Calculated properties

Compound; Space group; Functional; Result
C6H6CuN2O4; C2/c; hybrid DFT (HSE06); calculated band gap 4.1 eV
Na7O2Br3; I4/mmm; DFT (r2SCAN); "mean Bader basin volume (Na) 9.5 Å³; mean Bader basin volume (O) 21.4 Å³; mean Bader basin volume (Br) 44.5 Å³"
Nb3GaC; Cmcm; DFT (r2SCAN); "elastic constant (C11) 290 GPa; elastic constant (C12) 193 GPa; elastic constant (C13) 158 GPa; elastic constant (C22) 269 GPa; elastic constant (C23) 122 GPa; elastic constant (C33) 385 GPa"
CoIr3; Pm-3m; DFT (r2SCAN); volume 14 Å³/atom
Tl3Mn2GeCl9; P-3m1; r²SCAN+U+rVV10; distance to the next valence band of its spin 1.04 eV
YPaSe4; C2/m; r²SCAN+rVV10; "hole mass (at 5° from the normal to the ab plane) 0.41 m_e; hole mass (along b) 0.64 m_e; hole mass (at 5° from a) 2.0 m_e"
Ag3Zn5; Cmmm; DFT (r2SCAN); "interband ε2 (0.5 eV) 47; interband ε2 (0.75 eV) 21; interband ε2 (1 eV) 8.5; interband ε2 (1.25 eV) 7.7; interband ε2 (1.5 eV) 11; interband ε2 (2 eV) 18"
C15H6BrNO3; P-1; r²SCAN+rVV10; "hole mass (at 6° from a) 1.3 m_e; hole mass (at 12° from the normal to the ac plane) 4.4 m_e; hole mass (at 8° from the normal to the ab plane) 9.1 m_e"
NiCu2Au2; C2/m; DFT (r2SCAN); "interband ε2 (0.5 eV) 29; interband ε2 (0.75 eV) 23; interband ε2 (1 eV) 21; interband ε2 (1.25 eV) 23; interband ε2 (1.5 eV) 27; interband ε2 (2 eV) 18"
Ca2Au3Ga4Sn; P-4m2; DFT (r2SCAN); formation energy -0.5 eV/atom
CeCuNpS4; P21/m; DFT (r2SCAN); "nearest neighbours (Cu–S) 2.24 Å; nearest neighbours (Np–S) 2.80 Å; nearest neighbours (Ce–S) 2.82 Å"
Ni2ZnSi; P4/mmm; DFT (r2SCAN); "unscreened plasma energy of free electrons 6.41 eV; least unscreened plasma energy over polarisations 5.84 eV; lowest plasmon 18.71 eV; plasmonic quality −ε1/ε2 at 633 nm 0.36; sunlight absorbed by an opaque piece 37 %; daylight through a 10 nm film 40 %"